First-principles data

PET-OMAD-S (machine-learned potential) predicts that AgCuAl₆ (P4/mmm) has a V/N of 15.4 Å³ per atom.
PBEsol predicts that LiMgIn2 (F-43m) has a density of states within about 0.2 eV of the Fermi energy of 0.491 states/eV per atom and a Fermi-surface average of v_F of 9.337 10⁵ m/s.
PBEsol gives Pb₄ZnS₄Se (Cm) an electron effective mass m* of 0.32 m0.
PBE predicts that ScYO₃ (P3m1) (at p = 10 GPa) has a V/N of 11.8 Å³ per atom.
PBE gives Li₂InPb (Fm3̄m) (remark: doubtful: the k-mesh, or the interpolation on it, may be too coarse) a density of states within about 0.2 eV of the Fermi energy of 0.349 states/eV per atom and a Fermi-surface average of v_F of 11.41 10⁵ m/s.
PET-OMAD-S (machine-learned potential) gives VGe₂Sb (R3m) (remark: without LO-TO splitting) a highest phonon wavenumber at q = 0 (without LO–TO splitting) of 260 cm-1.
CHGNet 0.3.0 (machine-learned potential) predicts that HfMoZrNbO₈ (P2) has a polycrystalline shear modulus in the Voigt-Reuss-Hill approximation of 23.38 GPa, an isotropic Young's modulus in the Voigt–Reuss–Hill (VRH) scheme of 66.28 GPa, a Voigt-Reuss-Hill Poisson ratio ν_VRH of 0.418, a longitudinal wave speed c_L in a polycrystal of 5.378 km/s, a v_t (polycrystal) of 2.023 km/s and a Debye temperature from elastic wave velocities of 282.1 K.
PBE+D3(BJ) gives VPt₂S₆ (C2/m) a formation energy of -0.55 eV/atom.